## SrSi2-type BaSi2, ε_[001] = +1.5%, uniaxial
WC results
theoretical electronic band gap: 0.00 eV
experiment: unstrained BaSi2 (orthorhombic, BaSi2 type, Pnma): band gap 1.3 eV (300 K, indirect; one of two listed values)

## beta-NiAl, +4.5% [001]/[110] shear strain
HSEsol results
theoretical electronic band gap: 0.00 eV
experiment: unstrained NiAl (CsCl structure, Pm-3m): band gap 0 eV (metallic, no gap)